Simulation summary

r²SCAN gives rhombohedral MgTi2TaO6 (space group R3, rhombohedral) ((0001)-plane biaxial strain: -1.6%) an E_strain of 5.244 meV/atom and a mean biaxial stress (tension positive) of -4.852 GPa. PET-OMat-S (machine-learned potential) predicts that rhombohedral ordered Hg0.5Zn0.5Se (space group R3m, rhombohedral) has an atomic volume of 27.1 A^3/atom. BEEF-vdW predicts that Bi2Se5 (space group C2/m) has a calculated band gap of 0.49 eV. evGW0@PBEsol gives triclinic C5H4P2O3Se2 (space group P-1, triclinic) (under 2 GPa pressure) a calculated direct band gap of 3.196 eV. r²SCAN predicts that double perovskite Ca3WO6 (-1.2% uniaxial strain parallel to [100]) has a calculated direct band gap of 3.868 eV. MS-B86bl gives tetragonal Ca5Bi2O2 (space group P4/mmm, tetragonal) an electron effective mass m* of 0.19 m_0. PBEsol+D3 gives rhombohedral KIBr2 (space group R-3m, rhombohedral) (remark: without LO-TO splitting) a highest optical phonon frequency at Γ of 174 cm^-1. PET-MAD-S 1.6 (machine-learned potential) predicts that trigonal Ti3TaCd2C2 (space group P3m1, trigonal) (remark: without LO-TO splitting) has a highest optical phonon frequency at Γ of 660 cm^-1.